Calculated properties

PBEsol run on diffusive transport of silicon along the Al(111)/TiN(111) coincidence interface (TiN terminated by Ti), 13:12 supercell match, relative rotation 16.1°, with the strain (-1.7% and -1.7%) applied to TiN (remark: the same calculation in r2SCAN missed its lab check; an idealized interface) finished: migration barrier of the Si_Al–V_Al complex in the [-101] direction = 0.83 eV, migration barrier of the Si_Al–V_Al complex in the [1-21] direction = 0.83 eV